Calculated properties

cubic ordered Ga0.75Al0.25P (P-43m), nitrogen interstitial defect, atomically ordered alloy
functional: r²SCAN with HSE06 band edges
remark: a lower state may be missing
lowest charge state that is stable: -1 e

orthorhombic silicon carbodiimide nitride (Aea2), substitutional molybdenum impurity at the silicon site
functional: DD-RSH-CAM
remark: the carriers may be the host's own; a charge may not be stable
lowest charge state that is stable: -4 e

tetragonal ordered In0.5Al0.5P (P-4m2), ruthenium interstitial defect
functional: DD-RSH-CAM
remark: a lower state may be missing; a charge may not be stable; a further charge may be stable; this method missed its lab check
lowest charge state that is stable: -2 e

tetragonal barium titanium oxide (P4mm), platinum interstitial defect
functional: DFT-HSE06
remark: the perfect host is probably unstable at 0 K; a lower state may be missing; a further charge may be stable; this method missed its lab check
lowest charge state that is stable: 0.00 e